Within hybrid DFT (HSE06), the Cr_i-B_Si complex in c-elemental silicon (in its lowest form at each charge) is found to have a ΔE_f (q = +1, E_F = E_VBM) at a hydrostatic volume change ΔV/V_0 = -1.5% of -77 meV, a ΔE_f (q = +1, E_F = E_VBM) at a hydrostatic volume change ΔV/V_0 = +1.5% of 73 meV, an E_f(ε) − E_f(0) for charge state q = +1 with E_F at the VBM, biaxial strain ε = -2% in the (001) plane, most favorable orientation of -113 meV, a change in defect formation energy at -1% strain under uniaxial stress along [110] for charge state +1, most favorable orientation, Fermi level at the VBM of 16 meV and a change in defect formation energy at +1% strain under uniaxial stress along [110] for charge state +1, most favorable orientation, Fermi level at the VBM of 40 meV.